Simulation summary

* AgTa3O8 (space group Ibam): hybrid DFT (HSE06) calculated bandgap energy 3.80 eV
* Sr$_{15}$ZnGe$_{16}$O$_{48}$ (space group I4mm), NSP calculation: r2SCANh calculated bandgap energy 2.03 eV
* Ca$_3$LaP$_3$ (space group R3c): DFT (r2SCAN) calculated bandgap energy 1.03 eV
* ReGe$_2$ (space group Pnma): hybrid DFT (HSE06) calculated bandgap energy 0.00 eV
* Mg2ZrN2 (space group P-3m1): hybrid DFT (HSE06) calculated bandgap energy 0.00 eV
* K6OI4 (space group R-3c): hybrid DFT (HSE06) calculated bandgap energy 3.13 eV
* Zn4O3S (space group I-42m): hybrid DFT (HSE06) calculated bandgap energy 2.37 eV
* Cu$_3$FeSe$_4$ (space group P$\bar{4}$3m): DFT (r2SCAN) calculated bandgap energy 0.00 eV